First-principles data

Within HSE06, cubic ScPb2TaO6 (Fm-3m) is found to have a calculated band gap E_g of 3.67 eV.
Within r2SCAN, tetragonal Au2PtSc (P4/mmm, no. 123) is found to have a calculated band gap E_g of 0.00 eV.
CsNaTlPO4 (I-4) was studied in HLE17, where its calculated band gap E_g equals 4.41 eV.
cubic AlSrBr6 (Fm-3m, no. 225) was studied in HSEsol, where its calculated band gap E_g equals 0.00 eV.
Within PBEsol0, orthorhombic Sr3GeO (Pnma, no. 62) (+1.2% uniaxial strain along [010]) (remark: doubtful: the k-mesh, or the interpolation on it, may be too coarse) is found to have a calculated band gap E_g of 1.39 eV.
tetragonal Cu2Gd2S5 (P42/m, no. 84) was studied in HSE06, where its calculated band gap E_g equals 0.00 eV.
hexagonal AlAgTi (P63/mmc, no. 194) was studied in SG4, where its calculated band gap E_g equals 0.00 eV.
Within HSE06+D3, triclinic C6H8B2Te4 (P-1, no. 2) (at 1 GPa) is found to have a calculated band gap E_g of 2.05 eV.
orthorhombic TaB (Cmcm, no. 63) (+1% biaxial strain in the (001) plane) was studied in PBEsol, where its calculated band gap E_g equals 0.00 eV. Measurements on unstrained TaB (Cmcm) find a band gap of 0 eV (a metal, no gap).
monoclinic PtNbSe3Te (Cm, no. 8) was studied in PBEsol+DMFT, where its calculated band gap E_g equals 0.00 eV.
Within LDA, orthorhombic Ag3Cu3Ti2 (Pmm2, no. 25) (+2.4% biaxial strain in the (001) plane) is found to have a calculated band gap E_g of 0.00 eV.
Within DD-RSH-CAM, triclinic C8H5BrN4 (P-1, no. 2) (at 3 GPa) is found to have a calculated band gap E_g of 4.60 eV.
Within HSE06, orthorhombic Pt3Na2O4 (Immm, no. 71) (on the lattice of Na2Pd3O4) is found to have a calculated band gap E_g of 1.65 eV.
C8H12S4 (P-1) (at 0.5 GPa) was studied in r2SCAN+rVV10, where its calculated band gap E_g equals 1.72 eV.
Within r2SCANh, Ni4SnSiO8 (F-43m) (spins up-up-down-down) is found to have a calculated band gap E_g of 2.95 eV.
orthorhombic InB3N4 (Amm2, no. 38) (+1.5% biaxial strain in the (010) plane, other dimensions held) was studied in r2SCAN, where its calculated band gap E_g equals 0.94 eV.